First-principles data

When interstitial B at the coincidence interface of NiAl(110) with Si-terminated 3C-SiC(111) (1.16 nm² of interface per solute atom, surface cell ratio 10:14, relative rotation 10.9°, residual SiC strain 1.4% / -0.6%) is calculated with PBEsol (remark: not checked against measurements; an idealized interface, with no sites tried inside the SiC), the segregation energy from an interstitial site in bulk NiAl (negative if bound) (most stable site) is -2.88 eV. When interstitial H at the Σ3 (111)[1-10] symmetric tilt grain boundary in CsCl-type NiAl (one solute atom per 0.57 nm²) is calculated with r²SCAN (remark: not checked against measurements), the segregation energy from an interstitial site in bulk NiAl (negative if bound) (most stable site) is -0.66 eV. When interstitial N at the metastable form of the coincidence interface of NiAl(110) with N-terminated wurtzite AlN(000-1) (0.93 nm² of interface per solute atom, surface cell ratio 8:11, relative rotation 12.4°, residual AlN strain 3.7% / -2.7%) is calculated with PBEsol (remark: not checked against measurements; an idealized interface, with no sites tried inside the AlN; the clean interface may be only metastable), the segregation energy from an interstitial site in bulk NiAl (negative if bound) (most stable site) is -1.51 eV. We ran rev-vdW-DF2 on interstitial H at the coincidence interface of NiAl(110) with two sheets of graphene (interfacial area of 1.04 nm² per solute, 9:20 surface-cell matching, rotated 30°, strains of 0.8% and -1.2% applied to the graphene) (remark: not checked against measurements; an idealized interface, with no sites tried inside the graphene) and found that its segregation energy from an interstitial site in bulk NiAl (negative if bound) (most stable site) is -1.08 eV. We ran RPBE on interstitial C at the coincidence interface of NiAl(110) with bcc Ta(110) (A = 0.70 nm² per solute, coincidence lattice of 2:3 surface meshes, azimuthal rotation 0°, Ta strained by 0.1% and 0.1%) (remark: not checked against measurements; an idealized interface, with no sites tried inside the Ta) and found that its segregation energy from an interstitial site in bulk NiAl (negative if bound) (most stable site) is -3.50 eV. When interstitial N at the coincidence interface of NiAl(110) with Ta-terminated WC-type TaN(0001) (most stable interstitial site, one solute atom per 1.51 nm², matched at 13:20 surface cells, rotated by 16.1°, TaN strained by 1.5% and -0.6%) is calculated with r²SCAN (remark: not checked against measurements; an idealized interface, with no sites tried inside the TaN), the segregation energy from an interstitial site in bulk NiAl (negative if bound) is -2.81 eV. When H in an interstitial site at the NiAl(110)–Ru(0001) coincidence boundary (solute in its most stable interstice, coverage 1 atom per 0.93 nm², 8 surface cells matched to 15, twisted by 30°, Ru lattice strained -0.2% and -2.2%) is calculated with r²SCAN (remark: not checked against measurements; an idealized interface, with no sites tried inside the Ru), the segregation energy from an interstitial site in bulk NiAl (negative if bound) is -0.60 eV.